{"compound": "La2Pd2Pt4P", "space_group": "I4/mmm, No. 139", "method": "DFT-r2SCAN", "lanthanum 5d occupation number per atom": 2.0, "La 5d-band center vs. E_F (occupied states) [eV]": -3.78, "lanthanum 4f occupation number per atom": 0.2, "La 4f-band center vs. E_F (occupied states) [eV]": -3.00, "palladium 4d occupation number per atom": 9.3, "Pd 4d-band center vs. E_F (occupied states) [eV]": -3.43}
{"compound": "AgAuSe4", "space_group": "P2_1/m, No. 11", "method": "r2SCAN+rVV10", "reflectivity for light of wavelength 450 nm [%]": 48, "reflectivity for light of wavelength 550 nm [%]": 47, "reflectivity for light of wavelength 633 nm [%]": 44, "reflectivity for light of wavelength 650 nm [%]": 44}
{"compound": "Nb2Rh9Ga", "space_group": "P4/mmm", "method": "DFT-r2SCAN", "CIELAB lightness L*": 83, "CIE a*": 3, "CIELAB b*": -4, "chroma (C*_ab)": 5}
{"compound": "TlEuMo2O8", "space_group": "P4/nnc", "method": "DFT-r2SCAN", "elastic stiffness C11 [GPa]": 77.4, "elastic stiffness C12 [GPa]": 26.5, "elastic stiffness C13 [GPa]": 42.0, "elastic stiffness C33 [GPa]": 106, "elastic stiffness C44 [GPa]": 38.3, "elastic stiffness C66 [GPa]": 26.3}
{"compound": "V3OF11", "space_group": "P-1, No. 2", "method": "r2SCAN+U+rVV10", "saturation magnetic polarisation J_s [T]": 0.064}
{"compound": "YBi(AsO4)2", "space_group": "I-4m2, No. 119", "method": "DFT-r2SCAN", "elastic stiffness C11 [GPa]": 226, "elastic stiffness C12 [GPa]": 40.9, "elastic stiffness C13 [GPa]": 91.5, "elastic stiffness C33 [GPa]": 309, "elastic stiffness C44 [GPa]": 50.9, "elastic stiffness C66 [GPa]": 13.5}
{"compound": "Sc4FeRh", "space_group": "C2/c, No. 15", "method": "DFT-r2SCAN", "E_f [eV per atom]": -0.31}
{"compound": "Ag3CrBr2Cl6", "space_group": "C2/m, No. 12", "method": "DFT-HSE06", "theoretical E_g (direct) [eV]": 0.63}
{"compound": "Ca2ScIrO6", "space_group": "P2_1/c, No. 14", "method": "DFT-r2SCAN", "size of the spin moment per iridium atom with spin-orbit interaction included [Bohr magnetons]": 0.73, "total spin moment (SOC included) [μB per formula unit]": 1.74}
{"compound": "Lu(OH)3", "space_group": "R-3, No. 148", "method": "DFT-r2SCAN", "convex hull distance ΔE_hull [meV per atom]": 0.0, "cohesion energy [eV per atom]": 4.91, "calculated density [g/cm³]": 5.48}
{"compound": "In(TeO3)Br", "space_group": "P21/c", "method": "r2SCAN+rVV10", "electron eff. mass (12° off the (100) normal) [m₀]": 0.69, "effective electron mass at 12° to the c direction [m₀]": 1.0, "electron effective mass along b [m₀]": 1.4}
{"compound": "Ti2NiB2", "space_group": "Cmmm", "method": "DFT-r2SCAN", "B_0 [GPa]": 213}